First-principles data

NbMoSe₃Te [P3m1] was studied in rev-vdW-DF2, where its density of electronic states g(E) within roughly 0.2 eV on either side of the Fermi level equals 0.538 states/eV per atom. Within r²SCAN, La2PtAl3 [R-3m] (at 0.5 GPa) is found to have a density of electronic states g(E) within roughly 0.2 eV on either side of the Fermi level of 0.494 states/eV per atom.